Computed values

La$_{2}$NiTiO$_{6}$ (lanthanum nickel titanium oxide) in P2$_{1}$/c, neutral O-site vacancy
functional: r2SCAN+U
change of the net moment by a vacancy: 0.00 μB

Bi$_{24}$SnGeO$_{40}$ in P23
functional: r2SCANh
net moment: 0.00 μB/atom

Cu$_{2}$HgSnTeS$_{3}$ in Cm
functional: HSE06
theoretical band gap: 0.52 eV

Ga3O3N in R-3m, (02-21) surface
functional: r²SCAN
surface energy: 1.66 J/m2

La$_{3}$ScO (lanthanum scandium oxide) in Pm-3m
functional: r2SCAN+rVV10
shear modulus: 32 GPa
Young's modulus: 82 GPa

zinc thioaluminate in I-4
functional: HSE06
theoretical band gap: 4.29 eV
measured: ZnAl2S4 (layered hexagonal): band gap = 4.36 eV

Cd$_{3}$BeTe$_{4}$ (cadmium beryllium telluride) in P-43m
functional: r²SCAN
density: 5.61 g/cm³
energy above competing phases: 32 meV/atom
cohesive energy: 2.52 eV/atom

intermetallic MnIr$_{2}$(1 1 0) surface in Cmcm
functional: r²SCAN
surface energy: 2.38 J/m2

OsAsSe in P2$_{1}$/c
functional: r²SCAN
volume: 17.8 Å³/atom

LaTi$_{7}$Ta$_{8}$C$_{16}$ (lanthanum titanium tantalum carbide) in P-1
functional: PBEsol
shear modulus: 187 GPa
Young's modulus: 458 GPa

Th2Se5 in Pbcn, V on Th's site
functional: the study of a defect (r2SCAN, against HSE06's band edges)
defect's formation energy in mid-gap, under the growth that favours it: 1.39 eV

intermetallic RbAuSn$_{3}$ in I4mm
functional: r²SCAN
net moment: 0.00 μB/atom